formula & symmetry & system & functional & remark & result \\
\hline
NbMoC2 & P-6m2 & - & hybrid DFT (HSE06) & - & DOS near EF (about ±0.4 eV) 0.408 states/eV per atom \\
Sn3SiO8 & I-42m & - & DFT (r2SCAN) & - & atomic volume 10.5 Å^3/atom \\
La3Si2C2 & I4/mmm & - & DFT (r2SCAN) & - & DOS near EF (about ±0.2 eV) 0.653 states/eV per atom; shear modulus (VRH average) 31.73 GPa; Hill Young's modulus EH 83.64 GPa; C11 127.6 GPa; C12 73.62 GPa; C13 37.21 GPa \\
La3CuGeS7 & P63 & - & DFT (r2SCAN) & - & mh* (harmonic average over directions) 1.341 mₑ \\
Y3Rh2ZnIn3 & P-62m & - & DFT (LDA) & doubtful: it includes the strain energy of another functional's geometry & enthalpy of formation -0.69 eV/atom \\
InGa3Tl4Se8 & P3m1 & (0001) in-plane biaxial strain of +1% & r2SCAN+D3(BJ) & - & strain energy 1.338 meV/atom; mean in-plane normal stress in the tension-positive convention 0.784 GPa \\
wurtz-stannite AgCd2GaS4 & - & under uniaxial strain of -1.2% in the [001] direction & DFT (r2SCAN) & - & CBM effective mass 0.17 mₑ \\
TaNbPd4 & Cmmm & (001) in-plane biaxial strain of +1% & DFT-PBEsol & - & atomic volume 15.8 Å^3/atom \\
Cu7Sb & Fm-3m & - & r2SCAN-L & - & atomic volume 13.1 Å^3/atom \\
stannite-type CuMn2InSe4 & - & - & DFT (LDA) & - & magnetic moment per atom 0.00 μB/atom \\
Fr4NaAg3S4 & C2/m & pressure: 1 GPa & hybrid DFT (HSE06) & - & calculated min. direct gap 2.927 eV \\
C12H4F4Cl2O2 & P-1 & - & optPBE-vdW & doubtful & CBM effective mass 2.69 mₑ \\